First-principles data

Task: estimate the HSE06 hybrid DFT result for Na_Al in α-aluminium oxide (charge -1, spin 1/2, about C1 symmetry, nucleus: Na with 6 O at 2.04 to 2.25 Å, part of the defect, 2.1 Å from the atom with the most spin) (remark: the isotropic part lacks core polarization).
Answer: principal ²³Na hyperfine coupling constant (smallest in magnitude) -2.09 MHz, principal ²³Na hyperfine coupling constant (intermediate in magnitude) -2.12 MHz and ²³Na A-tensor eigenvalue with the largest absolute value 20.0 MHz